Calculated properties

## monoclinic InGaZnO₄ [P2/m], Zn_Ga–Sn_In, Ga and Zn ordered in rows, charge +1, spin 1/2, on the In site with 6 O at a mean 2.19 Å, about Cs symmetry, nucleus: Zn with 4 O at 1.97 Å, part of the defect, 2.52 Å from the atom with the most spin
DD-PBE0 on HSE06 geometries results
⁶⁷Zn electric quadrupole coupling e²qQ/h: 7.90 MHz
spin density integrated over the atom's Voronoi cell: 0.008 electrons